Relaxed structures from a DFT study of these cases:
- an N vacancy with added H near the interface of SiO2 on the polar faces of GaN
- an N vacancy near the interface of SiO2 on the polar faces of GaN

They can include metastable forms and reference structures, such as a clean host or a free molecule. Learned potentials proposed many of the starting structures, and made any amorphous part.

A periodic cell (Ga79H7N74O73Si33, charge +1, net moment 1 μB), relaxed in r2SCAN:
266
Lattice="11.4786 0 0 -0.4415 11.4701 0 0.483 -0.349 25.1699" pbc="T T T"
N 2.31 8.857 0.436
N 8.471 7.232 0.485
N 4.598 11.123 0.613
N 9.403 4.18 0.673
N 6.261 4.894 0.748
N 3.228 5.741 0.715
N 0.124 6.49 0.703
N 5.415 8.02 0.685
N 1.895 0.472 0.85
N 1.02 3.473 0.841
N 10.717 9.58 0.82
N 7.723 10.366 0.846
N 10.317 1.198 0.9
N 7.199 1.936 0.905
N 4.12 2.731 0.975
Ga 8.049 5.451 1.186
Ga 10.266 7.751 1.233
Ga 4.076 9.356 1.215
Ga 11.136 4.747 1.341
Ga 5 6.217 1.348
Ga 1.884 7.073 1.252
Ga 7.201 8.56 1.316
Ga 1.036 10.099 1.31
Ga 6.76 0.122 1.388
Ga 3.722 0.889 1.351
Ga 8.982 2.44 1.425
Ga 2.767 4.003 1.429
Ga 0.566 1.71 1.494
Ga 5.886 3.197 1.518
Ga 9.458 10.899 1.488
N 8.132 5.529 3.173
N 1.908 7.05 3.244
N 10.268 7.794 3.23
N 4.097 9.316 3.229
N 3.683 0.9 3.337
N 11.162 4.729 3.306
N 4.995 6.257 3.316
N 7.186 8.545 3.279
N 1.028 10.078 3.278
N 6.748 0.14 3.356
N 0.579 1.681 3.418
N 8.945 2.447 3.386
N 2.768 3.98 3.367
N 9.414 10.853 3.416
N 5.874 3.229 3.463
Ga 6.395 5.04 3.8
Ga 9.396 4.246 3.928
Ga 3.213 5.768 3.939
Ga 0.125 6.53 3.889
Ga 8.528 7.289 3.904
Ga 5.415 8.049 3.929
Ga 2.348 8.82 3.929
Ga 10.748 9.555 3.939
Ga 1.91 0.382 3.963
Ga 10.283 1.176 4.02
Ga 7.187 1.917 4.02
Ga 4.077 2.688 4.003
Ga 1 3.474 3.99
Ga 7.631 10.328 3.969
Ga 4.541 11.081 3.962
H 6.777 5.234 5.482
N 1.871 0.371 5.919
N 0.975 3.45 5.924
N 9.367 4.238 5.89
N 3.188 5.741 5.889
N 0.11 6.519 5.869
N 8.512 7.308 5.879
N 5.418 7.97 5.914
N 2.342 8.82 5.896
N 10.738 9.566 5.896
N 7.609 10.326 5.929
N 4.534 11.066 5.932
N 10.255 1.165 5.969
N 7.123 1.964 5.963
N 4.024 2.663 5.954
Ga 8.912 2.452 6.545
Ga 11.15 4.727 6.53
Ga 1.877 7.04 6.51
Ga 10.279 7.809 6.537
Ga 9.396 10.817 6.549
Ga 6.732 0.133 6.582
Ga 3.62 0.854 6.57
Ga 0.57 1.661 6.571
Ga 5.746 3.175 6.646
Ga 2.714 3.974 6.573
Ga 8.169 5.557 6.57
Ga 7.168 8.544 6.579
Ga 4.102 9.285 6.586
Ga 1.003 10.075 6.583
Ga 4.874 6.241 6.663
N 1.911 7.031 8.436
N 6.743 0.126 8.534
N 3.62 0.884 8.519
N 0.585 1.654 8.525
N 8.897 2.441 8.467
N 2.689 3.996 8.511
N 11.114 4.705 8.47
N 7.988 5.494 8.502
N 10.24 7.786 8.487
N 7.174 8.546 8.539
N 9.415 10.797 8.497
N 5.811 3.199 8.563
N 4.955 6.265 8.591
N 4.11 9.301 8.554
N 0.998 10.075 8.56
Ga 10.249 1.159 9.025
Ga 0.137 6.51 9.006
Ga 4 2.705 9.107
Ga 9.347 4.204 9.127
Ga 4.524 11.117 9.149
Ga 1.882 0.38 9.248
Ga 7.154 1.923 9.163
Ga 0.942 3.442 9.204
Ga 3.167 5.752 9.22
Ga 8.488 7.278 9.2
Ga 5.442 8.031 9.241
Ga 2.317 8.781 9.159
Ga 10.727 9.531 9.221
Ga 7.658 10.33 9.179
Ga 6.233 4.965 9.263
N 10.208 1.172 10.898
N 0.206 6.51 10.866
N 3.955 2.748 10.981
N 7.106 1.942 11.101
N 9.327 4.2 11.057
N 3.197 5.75 11.133
N 2.354 8.785 11.104
N 7.721 10.353 11.122
N 4.514 11.139 11.128
N 0.869 3.416 11.22
N 8.485 7.253 11.168
N 5.464 8.044 11.249
N 1.907 0.396 11.294
N 6.196 4.942 11.259
N 10.769 9.473 11.259
Ga 4.103 9.331 11.521
Ga 11.079 4.834 11.607
Ga 6.782 0.145 11.721
Ga 0.406 1.556 11.732
Ga 8.904 2.408 11.678
Ga 10.328 7.579 11.68
Ga 9.517 10.897 11.693
Ga 3.726 1.033 11.775
Ga 5.697 3.104 11.752
Ga 2.682 3.983 11.828
Ga 7.995 5.438 11.783
Ga 1.865 6.991 11.81
Ga 7.255 8.607 11.903
Ga 1.075 10.024 11.932
Ga 4.894 6.254 11.978
O 10.601 6.041 13.045
O 10.962 0.336 13.187
O 4.876 2.032 13.222
H 2.681 3.913 13.35
H 1.633 6.934 13.315
O 8.935 1.992 13.44
O 6.641 -0.182 13.458
O 8.168 5.29 13.567
O 7.412 8.925 13.691
O 1.477 9.784 13.67
O 4.807 6.352 13.796
Si 9.591 5.574 14.25
Si 9.824 0.931 14.265
Si 7.079 10.344 14.419
O 8.508 11.112 14.74
Si 4.965 2.424 14.829
O 6.063 3.638 14.868
O 3.179 8.081 14.874
Si 2.401 9.499 14.947
O 10.146 4.244 14.951
O 3.564 10.646 14.957
Si 3.936 6.672 15.125
O 3.515 2.915 15.344
O 2.818 5.49 15.328
O 9.624 6.83 15.268
O 10.584 1.681 15.475
O 0.985 3.503 15.681
O 6.113 10.234 15.727
O 5.448 1.2 15.753
Si 10.898 3.209 15.939
Si 2.495 4.025 15.941
O 7.372 5.854 16.025
Si 4.748 11.08 15.986
Si 6.78 4.325 16.158
O 1.559 9.559 16.31
Si 8.523 6.956 16.436
O 4.788 6.8 16.536
O 8.203 8.537 16.647
O 7.909 3.308 16.698
O 10.52 9.881 16.849
O 5.621 4.453 17.29
O 10.354 3.366 17.472
O 2.624 4.111 17.525
Si 0.509 9.592 17.511
Si 9.04 9.662 17.483
O 4.231 10.804 17.491
O 8.13 10.987 17.671
Si 5.273 5.945 17.852
O 9.122 6.48 17.861
Si 8.822 3.215 18.046
O 0.528 8.164 18.296
O 0.929 10.79 18.539
O 6.607 6.442 18.679
O 8.577 1.831 18.822
Si 2.755 4.87 18.926
O 4.067 5.83 18.914
Si 4.887 -0.175 19.02
Si 8.021 0.325 18.983
O 9.392 9.205 19.005
O 6.431 0.274 19.133
O 8.357 4.374 19.089
Si 8.139 5.983 19.055
O 1.464 5.803 19.212
O 4.004 1.163 19.284
Si 0.999 7.304 19.59
O 2.924 3.666 19.97
O 4.042 10.051 20.007
Si 1.209 -0.132 20.064
O 2.273 8.058 20.239
O 1.653 1.411 20.28
Si 3.135 2.105 20.288
O 8.161 11.091 20.331
Si 9.443 10.115 20.354
O 8.603 6.637 20.45
O 10.709 11.108 20.488
O 11.241 7.144 20.648
Si 2.882 9.385 20.935
O 1.7 10.482 21.066
Si 9.778 7.378 21.283
O 9.486 8.963 21.474
O 3.962 2.194 21.676
O 5.359 0.039 22.328
O 3.259 8.935 22.463
Si 4.84 1.476 22.801
O 9.671 6.765 22.811
O 5.732 8.967 23.413
O 4.932 4.469 23.506
O 11.073 4.592 23.513
O 1.133 7.65 23.504
O 6.056 2.232 23.58
O 9.79 2.22 23.588
O 8.374 4.41 23.636
O 2.335 5.036 23.56
O 6.984 6.567 23.649
O 1.135 1.196 23.733
O 7.792 -0.227 23.818
O 4.284 6.909 23.798
Si 2.301 8.705 23.766
O 8.31 8.655 23.815
Ga 5.607 10.707 23.775
O 9.921 10.652 23.828
Ga 6.615 3.996 23.947
Ga 0.769 5.901 23.901
Si 8.537 7.074 23.917
O 1.649 10.201 23.878
O 3.717 1.031 23.959
Si 9.81 3.758 24.015
Ga 10.869 0.893 24.086
Si 3.785 5.38 24.081
Si 5.742 7.561 24.078
Si 8.449 10.183 24.239
Si 2.325 0.28 24.255
H 7.642 1.552 25.048
H 1.516 3.065 24.987
H 11.145 9.357 24.973
H 4.689 2.4 25.129

A periodic cell (Ga79H7N74O73Si33, charge -2), relaxed in r2SCAN:
266
Lattice="11.4786 0 0 -0.4415 11.4701 0 0.483 -0.349 25.1699" pbc="T T T"
N 2.307 8.863 0.424
N 8.477 7.254 0.46
N 9.407 4.186 0.63
N 4.603 11.13 0.596
N 6.266 4.891 0.688
N 3.236 5.744 0.695
N 0.127 6.491 0.704
N 5.421 8.027 0.668
N 1.889 0.48 0.836
N 7.224 1.925 0.84
N 1.011 3.488 0.847
N 10.717 9.597 0.815
N 7.727 10.38 0.821
N 10.317 1.216 0.9
N 4.081 2.731 0.911
Ga 8.054 5.462 1.17
Ga 10.273 7.763 1.249
Ga 4.083 9.36 1.228
Ga 1.894 7.071 1.273
Ga 7.206 8.572 1.327
Ga 1.037 10.106 1.331
Ga 6.766 0.135 1.403
Ga 3.72 0.893 1.362
Ga 8.978 2.466 1.443
Ga 5.871 3.163 1.417
Ga 2.764 4.016 1.445
Ga 11.119 4.755 1.375
Ga 5.016 6.21 1.352
Ga 0.568 1.725 1.513
Ga 9.456 10.914 1.503
N 8.145 5.559 3.095
N 1.931 7.053 3.241
N 10.288 7.81 3.221
N 4.111 9.315 3.213
N 6.759 0.145 3.35
N 3.678 0.885 3.319
N 5.84 3.146 3.308
N 11.149 4.746 3.324
N 5.033 6.242 3.29
N 7.203 8.564 3.261
N 1.035 10.085 3.28
N 0.581 1.7 3.425
N 8.94 2.484 3.386
N 2.77 3.994 3.362
N 9.42 10.879 3.418
Ga 6.403 4.944 3.774
Ga 0.144 6.546 3.913
Ga 8.535 7.288 3.91
Ga 2.366 8.824 3.938
Ga 1.911 0.394 3.98
Ga 10.273 1.213 4.042
Ga 7.168 1.948 4.032
Ga 4.086 2.684 3.995
Ga 1.003 3.502 4.016
Ga 9.354 4.301 3.989
Ga 3.264 5.775 3.982
Ga 5.441 8.035 3.951
Ga 10.748 9.569 3.958
Ga 7.637 10.337 3.992
Ga 4.552 11.081 3.971
H 6.989 4.742 5.191
N 1.871 0.39 5.926
N 3.999 2.645 5.923
N 0.976 3.498 5.944
N 9.32 4.335 5.944
N 3.285 5.779 5.906
N 0.158 6.553 5.88
N 8.57 7.378 5.854
N 5.449 8.008 5.897
N 2.366 8.84 5.895
N 10.757 9.604 5.905
N 7.625 10.371 5.94
N 4.55 11.082 5.929
N 10.257 1.217 5.983
N 7.11 2.02 5.966
Ga 2.768 4.021 6.536
Ga 11.112 4.777 6.534
Ga 1.964 7.034 6.508
Ga 10.3 7.826 6.532
Ga 6.745 0.2 6.571
Ga 3.643 0.88 6.551
Ga 0.581 1.701 6.569
Ga 8.892 2.532 6.555
Ga 5.72 3.432 6.564
Ga 7.882 5.668 6.622
Ga 7.192 8.554 6.561
Ga 4.151 9.272 6.567
Ga 1.028 10.088 6.571
Ga 9.408 10.858 6.554
Ga 5.252 6.032 6.672
N 1.946 7.052 8.447
N 6.782 0.153 8.534
N 3.66 0.908 8.51
N 0.616 1.685 8.543
N 8.94 2.465 8.498
N 2.753 4.025 8.49
N 11.151 4.742 8.484
N 10.279 7.817 8.497
N 7.222 8.567 8.55
N 9.447 10.835 8.512
N 5.864 3.225 8.575
N 4.152 9.319 8.553
N 1.038 10.094 8.55
N 8.073 5.52 8.667
N 5.004 6.285 8.656
Ga 0.173 6.543 9.01
Ga 10.275 1.187 9.051
Ga 4.072 2.737 9.074
Ga 1.01 3.505 9.134
Ga 2.363 8.8 9.143
Ga 4.566 11.137 9.118
Ga 1.931 0.395 9.197
Ga 7.177 1.958 9.155
Ga 9.393 4.23 9.165
Ga 3.238 5.784 9.196
Ga 8.533 7.297 9.227
Ga 5.487 8.033 9.225
Ga 10.762 9.562 9.2
Ga 7.683 10.349 9.176
Ga 6.291 4.991 9.294
N 0.234 6.54 10.888
N 10.285 1.183 10.963
N 4.005 2.766 10.969
N 7.161 1.948 11.123
N 9.391 4.186 11.124
N 3.241 5.78 11.134
N 2.393 8.812 11.101
N 7.753 10.37 11.133
N 4.553 11.161 11.104
N 0.954 3.494 11.156
N 8.536 7.281 11.23
N 10.811 9.499 11.221
N 1.954 0.413 11.291
N 6.237 4.958 11.328
N 5.507 8.065 11.277
Ga 0.532 1.668 11.534
Ga 4.149 9.355 11.499
Ga 11.13 4.856 11.617
Ga 6.812 0.152 11.723
Ga 3.772 1.049 11.741
Ga 8.951 2.402 11.735
Ga 5.749 3.119 11.73
Ga 10.371 7.633 11.666
Ga 9.544 10.885 11.733
Ga 2.752 4.019 11.801
Ga 8.048 5.447 11.793
Ga 1.91 7.016 11.8
Ga 7.29 8.629 11.921
Ga 1.094 10.039 11.902
Ga 4.931 6.28 11.981
O 10.704 5.978 13.118
O 4.891 2.022 13.223
O 10.739 0.016 13.34
H 2.703 3.925 13.327
H 1.707 6.948 13.31
O 8.899 1.918 13.488
O 6.133 11.23 13.452
O 8.216 5.285 13.591
O 7.432 8.934 13.729
O 1.42 9.712 13.655
O 4.765 6.384 13.824
Si 9.724 0.818 14.334
Si 9.643 5.537 14.267
Si 6.991 10.316 14.458
Si 4.956 2.393 14.815
O 6.055 3.606 14.896
Si 2.321 9.48 14.947
O 10.12 4.204 15.031
O 3.124 8.075 14.997
O 3.447 10.662 14.972
O 8.297 11.16 14.982
Si 3.896 6.66 15.15
O 3.508 2.889 15.345
O 9.637 6.791 15.305
O 2.785 5.464 15.356
O 10.565 1.609 15.488
O 0.97 3.439 15.718
O 5.963 10.132 15.719
O 5.415 1.163 15.755
Si 2.478 3.985 15.938
Si 10.877 3.128 15.957
Si 4.657 11.052 15.98
O 7.353 5.815 16.051
Si 6.771 4.285 16.179
O 1.449 9.576 16.296
Si 8.51 6.915 16.439
O 4.756 6.748 16.571
O 7.895 3.266 16.729
O 8.146 8.488 16.656
O 10.423 9.9 16.873
O 5.618 4.405 17.323
O 10.343 3.27 17.508
O 2.633 4.06 17.528
Si 0.423 9.612 17.507
Si 8.941 9.643 17.485
O 4.155 10.798 17.498
O 7.992 10.934 17.713
Si 5.253 5.894 17.875
O 9.1 6.449 17.875
Si 8.807 3.161 18.071
O 0.464 8.189 18.307
O 0.858 10.815 18.524
O 6.585 6.393 18.709
O 8.527 1.786 18.859
Si 2.715 4.843 18.917
O 4.051 5.767 18.947
Si 4.797 -0.162 19.018
Si 7.928 0.294 19.022
O 9.303 9.18 19.005
O 8.359 4.337 19.108
O 1.431 5.806 19.13
Si 8.126 5.946 19.07
O 6.337 0.294 19.17
O 3.907 1.179 19.241
Si 0.965 7.294 19.565
O 2.803 3.652 19.989
O 3.941 10.076 20.01
Si 1.128 -0.152 20.064
O 2.257 8.018 20.21
O 1.603 1.372 20.33
Si 3.07 2.095 20.296
Si 9.373 10.093 20.35
O 8.064 11.038 20.36
O 10.611 11.127 20.439
O 8.589 6.611 20.457
O 11.223 7.104 20.631
Si 2.81 9.358 20.937
O 1.57 10.393 21.046
Si 9.769 7.353 21.288
O 9.498 8.943 21.458
O 3.962 2.177 21.633
O 5.36 0.023 22.311
O 3.222 8.92 22.446
Si 4.841 1.462 22.773
O 9.664 6.766 22.81
O 5.718 8.97 23.387
O 6.055 2.241 23.514
O 9.825 2.23 23.531
O 4.929 4.48 23.461
O 11.069 4.611 23.468
O 2.34 5.05 23.536
O 1.121 7.649 23.497
O 8.374 4.384 23.565
O 6.991 6.588 23.626
O 1.135 1.193 23.709
O 7.794 -0.228 23.764
O 4.289 6.914 23.779
Si 2.288 8.702 23.784
O 8.314 8.681 23.771
Ga 5.607 10.709 23.785
O 9.921 10.674 23.8
O 3.704 1.025 23.91
Ga 6.614 4.005 23.924
Ga 0.772 5.895 23.927
Si 8.536 7.105 23.919
O 1.65 10.206 23.856
Si 9.814 3.764 23.986
Ga 10.872 0.91 24.109
Si 3.79 5.385 24.074
Si 5.743 7.571 24.074
Si 8.454 10.201 24.229
Si 2.318 0.282 24.254
H 7.718 1.505 24.986
H 1.501 3.084 24.994
H 11.146 9.377 24.97
H 4.572 2.393 25.066

A periodic cell (Ga79H7N74O73Si33), relaxed in r2SCAN:
266
Lattice="11.4786 0 0 -0.4415 11.4701 0 0.483 -0.349 25.1699" pbc="T T T"
N 2.318 8.859 0.439
N 8.482 7.251 0.467
N 9.42 4.173 0.642
N 4.605 11.126 0.623
N 6.272 4.898 0.729
N 3.235 5.738 0.706
N 0.131 6.49 0.701
N 5.423 8.025 0.682
N 1.03 3.473 0.843
N 10.726 9.587 0.822
N 7.727 10.371 0.845
N 1.905 0.475 0.854
N 10.322 1.203 0.901
N 7.206 1.939 0.901
N 4.129 2.732 0.974
Ga 8.071 5.457 1.148
Ga 10.276 7.757 1.238
Ga 4.086 9.356 1.233
Ga 11.142 4.747 1.345
Ga 5.006 6.218 1.345
Ga 1.894 7.07 1.261
Ga 7.206 8.563 1.326
Ga 1.046 10.102 1.323
Ga 6.766 0.13 1.408
Ga 3.731 0.894 1.374
Ga 8.986 2.448 1.429
Ga 2.777 4.003 1.44
Ga 0.572 1.712 1.504
Ga 5.895 3.203 1.517
Ga 9.462 10.903 1.496
N 8.178 5.544 3.097
N 1.918 7.048 3.244
N 10.281 7.801 3.229
N 4.109 9.313 3.238
N 3.693 0.905 3.349
N 11.172 4.731 3.304
N 5 6.254 3.297
N 7.191 8.546 3.282
N 1.038 10.081 3.284
N 6.752 0.151 3.368
N 0.581 1.68 3.423
N 8.946 2.456 3.384
N 2.774 3.978 3.369
N 9.415 10.857 3.419
N 5.882 3.246 3.452
Ga 6.435 5.06 3.76
Ga 9.397 4.259 3.923
Ga 0.135 6.532 3.897
Ga 8.538 7.284 3.903
Ga 2.357 8.816 3.938
Ga 10.753 9.56 3.947
Ga 1.918 0.387 3.977
Ga 10.28 1.183 4.029
Ga 7.182 1.94 4.047
Ga 4.092 2.698 4.032
Ga 1.006 3.476 3.997
Ga 3.226 5.764 3.96
Ga 5.423 8.03 3.957
Ga 7.63 10.331 3.983
Ga 4.547 11.079 3.981
H 6.989 5.383 5.253
N 1.871 0.371 5.928
N 0.958 3.446 5.928
N 9.36 4.247 5.887
N 3.178 5.734 5.897
N 0.113 6.523 5.873
N 8.525 7.32 5.879
N 5.422 7.906 5.928
N 2.345 8.814 5.901
N 10.739 9.571 5.901
N 7.595 10.335 5.938
N 4.533 11.047 5.942
N 10.242 1.168 5.974
N 7.089 2.014 5.98
N 4.019 2.658 5.969
Ga 8.887 2.463 6.544
Ga 11.139 4.732 6.529
Ga 1.898 7.027 6.513
Ga 10.281 7.81 6.539
Ga 9.386 10.817 6.55
Ga 6.718 0.174 6.58
Ga 3.634 0.863 6.572
Ga 0.562 1.658 6.571
Ga 5.722 3.407 6.645
Ga 2.705 3.967 6.568
Ga 8.128 5.558 6.555
Ga 7.154 8.535 6.573
Ga 4.123 9.238 6.585
Ga 1.01 10.073 6.583
Ga 4.977 6.016 6.653
N 1.904 7.027 8.443
N 6.739 0.126 8.537
N 3.614 0.879 8.525
N 0.576 1.65 8.528
N 8.889 2.442 8.47
N 2.682 3.992 8.515
N 11.107 4.704 8.473
N 7.982 5.495 8.507
N 10.236 7.785 8.492
N 7.168 8.543 8.54
N 9.409 10.796 8.5
N 5.801 3.193 8.595
N 4.944 6.258 8.621
N 4.108 9.294 8.558
N 0.994 10.071 8.561
Ga 10.237 1.16 9.021
Ga 0.134 6.508 9.004
Ga 4.003 2.702 9.104
Ga 9.335 4.207 9.122
Ga 4.52 11.111 9.137
Ga 1.877 0.377 9.238
Ga 7.134 1.929 9.154
Ga 0.94 3.441 9.196
Ga 3.171 5.751 9.221
Ga 8.479 7.272 9.194
Ga 5.433 8.01 9.229
Ga 2.315 8.776 9.153
Ga 10.722 9.53 9.213
Ga 7.647 10.326 9.171
Ga 6.219 4.96 9.277
N 10.2 1.168 10.899
N 0.198 6.506 10.867
N 3.941 2.743 10.988
N 7.102 1.936 11.105
N 9.318 4.197 11.06
N 3.185 5.742 11.146
N 2.348 8.781 11.102
N 7.713 10.348 11.121
N 4.508 11.134 11.126
N 0.861 3.412 11.218
N 8.479 7.247 11.173
N 1.897 0.389 11.292
N 6.19 4.938 11.286
N 5.46 8.038 11.256
N 10.763 9.471 11.257
Ga 4.101 9.324 11.505
Ga 11.071 4.828 11.6
Ga 6.774 0.14 11.714
Ga 0.401 1.554 11.718
Ga 8.894 2.404 11.675
Ga 5.691 3.098 11.743
Ga 10.321 7.578 11.669
Ga 9.509 10.892 11.684
Ga 3.716 1.024 11.759
Ga 2.672 3.977 11.832
Ga 7.988 5.433 11.789
Ga 1.857 6.987 11.81
Ga 7.247 8.602 11.899
Ga 1.07 10.019 11.924
Ga 4.885 6.251 11.979
O 10.608 6.028 13.052
O 10.95 0.325 13.19
O 4.875 2.029 13.227
H 1.623 6.95 13.316
O 8.94 2 13.445
H 2.648 3.901 13.356
O 6.641 -0.179 13.457
O 8.171 5.283 13.577
O 7.416 8.928 13.692
O 1.472 9.782 13.668
O 4.793 6.359 13.806
Si 9.82 0.929 14.262
Si 9.596 5.568 14.251
Si 7.077 10.345 14.414
Si 4.964 2.42 14.825
O 8.498 11.118 14.755
O 6.059 3.637 14.877
O 3.16 8.078 14.906
Si 2.392 9.502 14.945
O 10.146 4.248 14.976
O 3.559 10.644 14.955
Si 3.924 6.67 15.132
O 2.809 5.485 15.34
O 9.62 6.829 15.268
O 3.516 2.908 15.352
O 10.581 1.676 15.478
O 0.984 3.492 15.7
O 6.108 10.229 15.724
O 5.447 1.197 15.756
Si 10.895 3.201 15.947
Si 2.495 4.016 15.945
O 7.363 5.856 16.031
Si 4.746 11.077 15.98
Si 6.777 4.324 16.161
O 1.546 9.582 16.307
Si 8.519 6.955 16.432
O 4.779 6.793 16.547
O 8.195 8.536 16.648
O 7.91 3.311 16.703
O 10.508 9.889 16.848
O 5.625 4.449 17.302
O 10.353 3.351 17.484
O 2.635 4.098 17.53
Si 0.499 9.604 17.507
Si 9.027 9.666 17.479
O 4.226 10.801 17.487
O 8.114 10.989 17.673
Si 5.271 5.94 17.859
O 9.118 6.48 17.858
Si 8.819 3.213 18.051
O 0.525 8.174 18.292
O 0.917 10.802 18.536
O 6.604 6.441 18.685
O 8.563 1.831 18.829
Si 2.751 4.866 18.927
O 4.068 5.819 18.926
Si 4.873 -0.17 19.014
Si 8.007 0.325 18.985
O 9.381 9.21 19.001
O 6.417 0.278 19.136
O 8.358 4.376 19.093
Si 8.138 5.984 19.055
O 1.46 5.806 19.191
O 3.991 1.171 19.268
Si 0.998 7.306 19.58
O 2.903 3.666 19.979
O 4.022 10.062 20.005
Si 1.197 -0.133 20.066
O 2.279 8.05 20.226
O 1.654 1.403 20.293
Si 3.131 2.104 20.289
Si 9.434 10.12 20.35
O 8.144 11.086 20.331
O 8.605 6.643 20.446
O 10.691 11.125 20.476
O 11.242 7.144 20.638
Si 2.871 9.379 20.936
O 1.671 10.458 21.061
Si 9.782 7.382 21.28
O 9.496 8.968 21.465
O 3.975 2.188 21.663
O 5.357 0.032 22.337
O 3.256 8.927 22.456
Si 4.847 1.475 22.801
O 9.672 6.778 22.805
O 5.726 8.975 23.414
O 9.821 2.223 23.548
O 4.939 4.474 23.49
O 11.075 4.609 23.484
O 2.343 5.043 23.547
O 1.139 7.655 23.506
O 6.065 2.234 23.565
O 8.381 4.397 23.612
O 6.993 6.582 23.642
O 1.146 1.192 23.732
O 7.794 -0.215 23.814
O 4.292 6.911 23.795
Si 2.311 8.705 23.775
O 8.307 8.677 23.792
Ga 5.61 10.713 23.795
O 9.924 10.661 23.825
Ga 6.621 3.997 23.945
Ga 0.778 5.903 23.907
Si 8.542 7.101 23.912
O 1.672 10.207 23.875
O 3.72 1.046 23.956
Si 9.824 3.757 23.992
Ga 10.879 0.899 24.094
Si 3.793 5.381 24.077
Si 5.748 7.569 24.08
Si 8.452 10.197 24.243
Si 2.336 0.285 24.264
H 7.649 1.548 25.045
H 1.527 3.062 24.99
H 11.155 9.366 24.976
H 4.687 2.394 25.128
